Computed values

r2SCAN meta-GGA predicts that ZrNb₂Al₂ [P4/mbm] has a resistivity times mean free path along worst axis of 27.2 ×10⁻¹⁶ Ω m².

r2SCAN meta-GGA gives Fe₅Ni [P4/mmm] a resistivity times mean free path along worst axis of 11.6 ×10⁻¹⁶ Ω m² and a spin polarisation of current of 57 %.

r2SCAN+rVV10 gives Hg₂CrTa₂Se₆ [C2/m] a resistivity times mean free path along worst axis of 458 ×10⁻¹⁶ Ω m² and a spin polarisation of current of -100 %.

r2SCAN meta-GGA predicts that ZrFeP [P6̄2m] has a resistivity times mean free path along worst axis of 68.3 ×10⁻¹⁶ Ω m².

r2SCAN meta-GGA predicts that LaAg₆Al₂ [P4/mmm] has a resistivity times mean free path along worst axis of 15.7 ×10⁻¹⁶ Ω m².

r2SCAN meta-GGA predicts that La3Pd6Sn5 [Pmmn] has a resistivity times mean free path along worst axis of 49.4 ×10⁻¹⁶ Ω m².

r2SCAN meta-GGA gives BiF₄ [I4₁/amd] a resistivity times mean free path along worst axis of 161 ×10⁻¹⁶ Ω m².

r2SCAN meta-GGA predicts that TaVW₄ [P4/mmm] has a resistivity times mean free path along worst axis of 13.0 ×10⁻¹⁶ Ω m².